At the transition-state theory on rev-vdW-DF2//r2SCAN+rVV10 (no better than guessing on published processes) level, the initial uptake of MoCl5 after the inhibitor aniline (100 Pa; a full layer wherever it stays) on bare Mo(110) versus amorphous Si3N4 with 4.3 F and 4.3 NH per nm² (precursor supplied at 10 Pa) (remark: this method missed its lab check on sticking probabilities; first steps on ideal surfaces, not a film's selectivity; one patch of a glass that a learned potential made; the limits are for a further step that takes 1 s or no time; the slab has a lower form; this approach missed its lab check on selectivity) shows a lower limit of log10 of the uptake rate on Mo(110) over that on fluorinated Si3N4 (250 °C) of -1.3, a lower limit of log10 of the uptake rate on Mo(110) over that on fluorinated Si3N4 (400 °C) of -1.2, a lower limit of log10 of the uptake rate on Mo(110) over that on fluorinated Si3N4 (550 °C) of -1.1, a upper limit of log10 of the uptake rate on Mo(110) over that on fluorinated Si3N4 (250 °C) of 4.8, a upper limit of log10 of the uptake rate on Mo(110) over that on fluorinated Si3N4 (400 °C) of 1.3 and a upper limit of log10 of the uptake rate on Mo(110) over that on fluorinated Si3N4 (550 °C) of 1.0.